Calculated properties

According to rev-vdW-DF2, CH3OH* on CH2CHCH2-precovered Ir(211), 1.8 CH2CHCH2 nm⁻² (surface cell area 1.09 nm²) has a shortest bond from adsorbate O to surface Ir of 2.27 Å, a C-H bond length within the adsorbate of 1.10 Å, a C-O bond length within the adsorbate of 1.45 Å and a O-H bond length within the adsorbate of 0.99 Å.